Calculated properties

When a Hf atom (bonded to 4 I, and to 4 Cu of the surface) of intact adsorbed HfI4 on bare Cu(111) (coverage 1.14 per nm²) is calculated with r²SCAN+rVV10, the minimum Hf–I bond length is 2.83 Å, the max. Hf-I bond distance is 2.91 Å, the d_min(Hf_ads–Cu_surf) is 2.39 Å, the Hf-Cu bond length to surface (max) is 3.24 Å and the height h above the top non-H atom of the adsorbate-free slab is 2.1 Å.
When a V_La center in rhombohedral LaAlO3 (in its lowest form at each charge) is calculated with DD-r²SCAN (remark: rough, as the host's stress is far from linear; not checked against measurements), the dε(-2/-3)/dP, referenced to the VBM is -1 meV/GPa and the d[EC − ε(-2/-3)]/dP is -7 meV/GPa.
We ran rev-vdW-DF2 on the reaction Ir(cyclo[CCH2CH2CHCHCH2CH2CH])(EtCp)* → Ir(EtCp)* + cyclo[CCH2CH2CHCHCH2CH2CH]* on Ir(211) (remark: this method missed its lab check; the barrier may be far too high, as the path may not begin at the reactant's lowest pose; only an estimate, as no saddle converged) and found that its transition-state energy relative to the adsorbed reactant is 2.16 eV.
We ran rev-vdW-DF2//r²SCAN+rVV10 on the reaction Si2Cl6(g) → Si2Cl5* + Cl* (dissociative adsorption) at two neighbouring rebonded atoms at a step's foot (bare Si and bare Si) on stepped Si(001)-(2×1) with rebonded SB steps, H-terminated except at the reaction site (4.73 nm² cell) (remark: not checked against measurements) and found that its E_ads before reaction (negative = bound) is -1.49 eV and its E_rxn (product vs. separated reactants) is -2.90 eV.
We ran r2SCAN meta-GGA on single-layer NbOCl2 with the NbOI2-type structure (at +4% biaxial strain, relaxed from a polar start) (remark: not checked against measurements) and found that its lattice constant along the metal-oxygen chain axis is 4.036 Å, its lattice constant along the halogen-bridged axis is 6.981 Å, its thickness t between the top and bottom planes of atoms is 3.83 Å, its metal dimerization (long minus short metal-metal distance across the halogen bridges) is 0.926 Å, its in-plane component of the 2D polarization is 235 pC/m and its mean effective charge of a metal cation over its polar off-centre shift is 8.3 e.
We ran HSE06-D3(BJ)//r²SCAN+rVV10 on the etch step (*Si)3CH + H2O(g) → (*Si)3C(OH) + H2(g) (H2O replacing H) on 4H-SiC(000-1), with one H on each top C atom (0.98 nm² cell) (remark: on the hexagonally stacked one of this polytype's two terraces) and found that its theoretical gap between the highest occupied and lowest unoccupied levels of the thin slab before reaction, including surface states is 3.52 eV, its vacuum-aligned HOMO level of the starting slab is -4.45 eV, its lowest unoccupied orbital energy of the initial slab on the absolute vacuum scale is -0.93 eV, its theoretical HOMO–LUMO gap of the thin slab at the transition state, including surface states is 1.87 eV, its theoretical electronic band gap of the thin slab model at the end of the step, including surface states, with any evolved gas removed is 3.46 eV and its E_HOMO − E_vac of the slab (after the step, any gaseous product desorbed) is -4.71 eV.
When gaseous CF3NO⁺ (doublet, cation of: trifluoronitrosomethane) is calculated with ωB97X-D3(BJ), the ZPE correction is 0.566 eV, the harmonic wavenumber of the lowest-frequency vibration is 72 1/cm and the max. harmonic vib. freq. is 2117 1/cm.
We ran PBE0-D3(BJ)//ωB97X-D3(BJ) on gas-phase MoH6 fragmenting into MoH5 and atomic hydrogen (remark: not checked against measurements) and found that its ΔE_diss(0 K) is 2.48 eV.
When the aqueous cleavage of the Si-As bond of Si(OH)3-AsH2 (a cluster model of arsenic-doped silicon) by OH⁻ (3 further explicit waters, etchant at 1 mol/L, associative path) is calculated with PBE0-D3(BJ)/SMD//B3LYP-D4 (remark: this method missed its lab check; in ωB97M-V/SMD it lies below a neighboring minimum, so is no barrier from that side), the free energy of the second transition state (Si–As bond breaking) relative to the isolated reactants at 25 °C is 4.3 kJ mol⁻¹.
When an O atom (bonded to 3 In and 1 Zn; 3.88 Å from the defect) at an O vacancy (charge +2; the missing O was bonded to 1 Ga and 3 Zn; nearest metals Ga at 1.8 Å, Zn at 2.0 Å, Zn at 2.2 Å, Zn at 2.7 Å and In at 3.6 Å) in amorphous indium gallium zinc oxide with an atomic ratio of In:Ga:Zn = 2:1:2 is calculated with r2SCAN meta-GGA (remark: not checked against measurements; a learned potential made the glass; without the cell's charged background, about 0.2 eV higher per unit of positive charge; with the core hole its sign may differ), the initial-state O 1s core-level binding energy shift relative to the O average in the defect-free film is 0.32 eV and the initial-state oxygen 1s core-electron binding energy minus that of the same atom without the defect is 0.21 eV.
When a C_O center in α-quartz SiO2 (space group P3221, trigonal) (charge 0, spin 1, about C1 symmetry, nucleus: O with 2 Si at 1.60 to 1.61 Å, 2.77 Å from the atom with the most spin) is calculated with PBEsol on HSE06 geometries, the ¹⁷O hyperfine coupling (Axx + Ayy + Azz)/3 is -5.10 MHz, the anisotropic ¹⁷O hyperfine coupling constant b (A∥ = a + 2b) is -1.95 MHz, the ¹⁷O quadrupolar coupling constant CQ is -4.72 MHz and the net unpaired spin inside the atomic Voronoi polyhedron is 0.029 electrons.
When gaseous Ru(CO)4(PF3)⁺ (doublet, cation of: tetracarbonyl(trifluorophosphine)ruthenium) is calculated with ωB97X-D3(BJ), the center-to-ligand Ru-C separation is 1.991 Å, the Ru–P distance is 2.249 Å, the minimum bond angle θ(C–Ru–C) is 89 deg, the ∠(C–Ru–C)_max is 170 deg and the C–Ru–P interatomic angle is 95 deg.
We ran scalar-relativistic Hartree-Fock on the F–Pb pair (neutral atoms, isolated) (lowest electronic state found, spin-unrestricted) (remark: unlike r2SCAN's) and found that its twice the total spin projection (2S_z) at 0.35 Å is 3, its twice the total spin projection (2S_z) at 0.7 Å is 3 and its twice the total spin projection (2S_z) at 1.1 Å is 3.
We ran B2GP-PLYP-D3(BJ)//ωB97X-D3(BJ) on gaseous Re(OH)4 (name: tetrahydroxorhenium) and found that its ΔE_elec (quartet − doublet) is 0.35 eV.
When splitting of Rh(CH2CHCH2)(CO)* into co-products Rh(CH2CHCH2)* and CO* on the (211) face of rhodium is calculated with r²SCAN+rVV10//rev-vdW-DF2 (remark: this method puts whole depositions too far uphill; the slab's lower magnetic state isn't used), the reaction energy relative to isolated adsorbed species, without coadsorbate interactions is -0.01 eV.
We ran DD-PBE0 on amorphous indium gallium oxide (1:5 In:Ga) with one O replaced by N (at an O site originally bonded to Ga at 1.87 Å, Ga at 1.89 Å, In at 2.13 Å, Fermi level at the conduction band minimum, against ½N2 and ½O2) (remark: a learned potential made the glass; not checked against measurements, and a related check on crystals missed; a single hole may be bound too weakly; one site in one model) and found that its energy required to form the defect in charge state 0 is 4.59 eV.
We ran LAK on r²SCAN geometries on a Ga atom (bonded to 5 O; to 4 O without the defect; 2.42 Å from the defect) at interstitial H (charge -1; as a hydroxyl; nearest metals Ga at 2.2 Å, Zn at 2.4 Å, Ga at 2.4 Å, In at 2.9 Å and Ga at 3.0 Å) in InGaZnO4 (amorphous) (remark: such values missed their lab check; a learned potential made the glass; metals trap two of the electrons, and in HSE06 such forms are almost never as stable as charge +1; includes a lasting rearrangement of the glass) and found that its ⁷¹Ga C_Q is -8.5 MHz.
We ran r2SCAN meta-GGA on an In atom (neighbours O at 2.04, 2.14, 2.18, 2.19 and 2.20 Å; nearest metal In at 3.23 Å; 2.89 Å from the defect) at interstitial H (charge +1; as a hydroxyl; nearest metals In at 2.5 Å, In at 2.5 Å, In at 2.7 Å, In at 2.8 Å and In at 2.9 Å) in In2O3 (amorphous) (remark: not checked against measurements; a learned potential made the glass; without the cell's charged background, about 0.2 eV higher per unit of positive charge; with the core hole its sign may differ) and found that its initial-state In 1s core-level binding energy shift relative to the In average in the defect-free film is 0.56 eV and its initial-state indium 1s core-electron binding energy minus that of the same atom without the defect is 0.39 eV.
We ran r2SCAN meta-GGA on Hf0.5Zr0.5O2:Ba (6.25 cat%) in the monoclinic P21/c phase with compensating V_O on 3.12% of sites (stress-free, one quasi-random Hf15Zr15Ba2O62 cell) (remark: not checked against measurements) and found that its energy relative to the polar orthorhombic Pca2_1 phase is -26.0 meV per formula unit.
We ran r²SCAN with semicore states on an O atom (bonded to 1 In and 2 Ga at 1.89 to 2.06 Å) in amorphous indium gallium zinc oxide with an atomic ratio of In:Ga:Zn = 4:1:1 (defect-free, quenched sample 2) (remark: such values missed their lab check; a learned potential made the glass; the sign means little, as η is near 1) and found that its ¹⁷O QCC (C_Q) is -4.60 MHz.
We ran r2SCAN meta-GGA on amorphous indium gallium oxide (2:1 In:Ga) with one O replaced by N (at an O site originally bonded to Ga at 1.92 Å, Ga at 1.94 Å, In at 2.06 Å) (remark: a learned potential made the glass; not checked against measurements, and a related check on crystals missed; one site in one model; in a larger cell the conduction band may take its electrons) and found that its incorporation energy of ½N2 into the O vacancy (initial charge 0, final charge -1, Fermi energy at the CBM, negative if exothermic) is 1.23 eV and its incorporation energy of ½N2 into the O vacancy (initial charge +2, final charge -1, Fermi energy at the CBM, negative if exothermic) is 2.69 eV.
We ran HSE06 hybrid DFT on a silicon vacancy (V_Si) in the vicinity of the Si(001)-Si4O5N2 interface (3.3 Å into the Si from interface 2, at a site bonded to 4 Si) (remark: one site in one model) and found that its total spin magnetic moment (q = -1) is 1 Bohr magnetons, its minimum silicon–silicon separation across the vacancy in the -1 charge state is 2.84 Å and its largest atomic Hirshfeld spin population, on Si, charge state -1 is 0.55 Bohr magnetons.
When gaseous PtOF2 (name: difluorooxoplatinum) is calculated with r²SCAN-D4//ωB97X-D3(BJ) (remark: not checked against measurements), the vertical ionization potential is 11.15 eV, the adiabatic ionization energy is 10.61 eV, the electron affinity (vertical) is 3.01 eV, the AEA is 3.68 eV and the vertical detachment energy of the anion is 3.87 eV.
We ran BEEF-vdW on rescaled rev-vdW-DF2 geometries on the C54-TiSi2(111) slab with one Zn atom substituted at the Ti site 4.7 Å below its Si-terminated surface (axes a < b < c) (remark: the same calculation in rev-vdW-DF2 missed its lab check on pure metals; the clean surface is partly reconstructed) and found that its E_f(Zn_Ti) with respect to solid Zn and Ti is 3.44 eV.
When interstitial C at the asymmetric 53° grain boundary (12 -10 -2 3)/(-4 -6 10 13) in hcp Ru (site ranked 77 of 123 from the most stable by a learned potential, 0.77 solute atoms per nm²) is calculated with PBEsol + Landauer transport (remark: the same calculation in r2SCAN missed its lab check on pure metals' clean boundaries), the solute contribution to the specific grain boundary resistance is 0.039 fΩ m², the area-normalized resistance is 0.827 fΩ m², the mean backscattering probability for electrons from the (12 -10 -2 3) grain is 53.1 %, the mean backscattering probability for electrons from the (-4 -6 10 13) grain is 60.1 % and the area-normalised Landauer conductance, G/A is 0.6848 ×10¹⁵ S/m².
We ran transition-state theory on rev-vdW-DF2//r²SCAN+rVV10 on TiBr4 adsorbed on amorphous Si3N4 with 4.3 NH2 and 4.3 NH per nm² (1.16 nm² cell) (remark: not checked against measurements; includes a surface proton's move; one patch of a glass that a learned potential made; the slab has a lower form) and found that its activation energy of non-dissociative desorption at 250 °C (Arrhenius) is 1.43 eV, its log10 of the rate coefficient for molecular desorption in s⁻¹ at 150 °C is 0.7, its log10 of the rate coefficient for molecular desorption in s⁻¹ at 250 °C is 4.0, its log10 of the rate coefficient for molecular desorption in s⁻¹ at 350 °C is 6.2 and its log10 of the rate coefficient for molecular desorption in s⁻¹ at 450 °C is 7.8.
When the initial uptake of MoCl5 after the inhibitor butanal (100 Pa; a layer with a one-molecule gap in each cell wherever it stays) on bare TiN(100) versus amorphous SiO2 with 4.1 OH per nm² (precursor at 10 Pa) is calculated with transition-state theory on optB88-vdW//r²SCAN+rVV10 (no better than guessing on published processes) (remark: r2SCAN+rVV10 missed its lab check on sticking probabilities; first steps on ideal surfaces, not a film's selectivity; one patch of a glass that a learned potential made; the slab has a lower form; this approach missed its lab check on selectivity; uptake on SiO2 may be too low; uptake on TiN(100) may be too high), the base-10 logarithm of the TiN(100)-to-SiO2 uptake rate ratio at 250 °C is 0.0, the base-10 logarithm of the TiN(100)-to-SiO2 uptake rate ratio at 400 °C is 0.4 and the base-10 logarithm of the TiN(100)-to-SiO2 uptake rate ratio at 550 °C is 0.2.
When the gas-phase SiBr4 + AlCl3 ligand-exchange product complex before dissociation into SiBr3Cl and AlBrCl2 (singlet) is calculated with PBE0-D3(BJ)//ωB97X-D3(BJ) (remark: not checked against measurements), the enthalpy at 298 K with respect to the infinitely separated reactants is -39.7 kJ mol⁻¹.
When the aqueous reaction of water with the ZrO2 model cluster ZrF3-OZr(OH)3 that breaks the Zr–O bond (3 further explicit waters, in pure water, hydrolysis) is calculated with PBE0-D3(BJ)/SMD//B3LYP-D4 (remark: this method missed its lab check; the change with temperature is unreliable; the metal has fewer neighbors than in many solids, so may react far more easily than its film; the metal may hold too few waters; ωB97M-V's barriers on metals are below measured ones; forms with a further bridge, which can be much lower, were left out), the decadic logarithm of the Eyring–Polanyi rate per bond in s⁻¹ at 80 °C in neat water is 5.6 and the decadic logarithm of the Eyring–Polanyi rate per bond in s⁻¹ at 160 °C in neat water is 6.9.
When the aqueous half-reaction [Mn(OH)4(H2O)2]⁻ + H⁺ + e⁻ ⇌ [Mn(OH)3(H2O)2]⁻ + H2O is calculated with r²SCAN-D4/SMD//B3LYP-D4 with 12 explicit outer waters (remark: the method's mean absolute error on like measurements is 0.30 V), the standard reduction potential on the SHE scale is -0.06 V.
When the reaction O-H* + MoO2Cl2 → O-MoO2Cl* + HCl at a full inhibitor layer of bis(dimethylamino)dimethylsilane (bound by SiMe2(NMe2)2 + H* → SiC4H12N* + C2H7N; 2.3 per nm²), less one molecule per cell, on hydroxylated m-ZrO2(-111) surface (4.5 bridging OH/nm²) (1.33 nm² cell) is calculated with rev-vdW-DF2//r²SCAN+rVV10 (remark: not checked against measurements), the energy change of reaction from isolated reactants to adsorbed products is -2.15 eV and the ΔE_rxn (separated reactants → separated products) is -1.76 eV.
We ran PBE0-D3(BJ)/SMD//B3LYP-D4 on the aqueous cleavage of the Ge-Cl bond of Ge(OH)3-Cl by water (3 further explicit waters, in pure water, an alternative to the lowest path found, associative path) (remark: this method missed its lab check) and found that its Gibbs free energy barrier at 25 °C (largest rise from the reactants or any preceding minimum) is 26.6 kJ mol⁻¹.